Calculated properties

| compound | symmetry | system | functional | remark | result |
|---|---|---|---|---|---|
| Ge1 S7 Sn3 Te1 | P3m1 | - | SOGGA | doubtful: it includes the strain energy of another functional's geometry | energy of formation -0.3 eV/atom |
| CaAuAs | P-6m2 | - | mBEEF | - | volume 23 Å³/atom |
| chalcostibite CuSbS2 | Pnma | - | HSE06 | - | mean electron mass 0.37 m_e |
| Ir1 Mn1 Pt1 Ti1 | Pmmm | - | r2SCAN | - | net moment 1.0 μB/atom |
| Fe2Pt3Cu2 | C2/m | - | PBEsol | - | density 14.88 g/cm³; mean distance to the nearest neighbour 2.559 Å; lattice constant a 8.897 Å; lattice constant b 2.708 Å; lattice constant c 7.671 Å; β of the conventional cell 95.45 ° |
| Ba1 Bi1 Cd1 F1 | P4/nmm | - | SevenNet-l3i5 (machine-learned potential) | - | shear modulus (Hill average) 10.69 GPa; Young's modulus (Hill average) 29.92 GPa; elastic constant C11 80.83 GPa; elastic constant C12 37.67 GPa; elastic constant C13 40.00 GPa; elastic constant C33 57.74 GPa |
| C4H10 | P2_1/c | - | rVV10 | doubtful | hole mass (harmonic mean over directions) 3.399 m_e |
| Cr1 Rb1 Se4 Sn1 | P1 | P1 order with 67% unlike pairs | optB88-vdW | doubtful: it includes the strain energy of another functional's geometry | energy relative to the Pm order 3.271 meV/atom |
| Co3 Fe1 Ti4 | I4/mmm | I4/mmm order with 42% unlike pairs | PBEsol+DMFT | - | largest lasting moment of a d shell in the paramagnet 0.446 μB; largest instantaneous moment of a d shell 1.692 μB; mass enhancement of the quasiparticles 1.561 |
| Ti2ZrCo3 | P4/mmm | - | PBEsol | - | volume 13 Å³/atom |
| Mo3 Ni4 Se16 W1 | C2 | - | LAK | - | density of states within about 0.4 eV of the Fermi level 0.578 states/eV per atom |
| Ga1 Na1 O8 W2 | P-3m1 | - | PBEsol | - | elastic Debye temperature 260.9 K |
| ordered Ta0.5Nb0.5W3 | P4/mmm | +3% biaxial strain in the (001) plane | r2SCAN | - | volume 17 Å³/atom |
| CoRu2 | Cmcm | on the lattice of CoNi2 | PBEsol | - | mean distance to the nearest neighbour 2.417 Å; mean distance from the Ru site to its 12 nearest neighbours 2.453 Å |
| C10H2Br2O2S2 | C2/c | - | r2SCAN+rVV10 | - | hole mass (harmonic mean over directions) 1.827 m_e |
| RuRh8 | I4/mmm | +2% biaxial strain in the (001) plane, other dimensions held | r2SCAN | - | calculated band gap 0.0 eV |